## Si(110) covered by 1 ML F (one per top Si atom), etch step (*Si)SiF3 + Br(g) → *Si• + SiBrF3(g) (Br• breaking the last Si-Si back bond; once the site has reacted with 2 F2), surface area of 1.25 nm² per cell
transition-state theory on HSE06-D3(BJ)//r²SCAN+rVV10 with a CCSD(T) cluster correction results
remark: this method missed its lab check on barriers; a lower path may exist; semilocal DFT tends to lower or remove radicals' barriers; without the halogen atom's spin-orbit coupling
log10(rate/s⁻¹) per free site, from the gas at 1 Torr and 25 °C: -7.2
log10(rate/s⁻¹) per free site, from the gas at 1 Torr and 250 °C: -2.3
log10(rate/s⁻¹) per free site, from the gas at 1 Torr and 600 °C: 0.3

## ordered Ga0.25Al0.75P in P-43m, point defect C_Al, chemically ordered alloy
r²SCAN with HSE06 band edges results
remark: a charge may not be stable; such peaks were too low in GaN; this method missed its lab check on levels
emission peak energy for radiative hole capture in charge state 0: 0.88 eV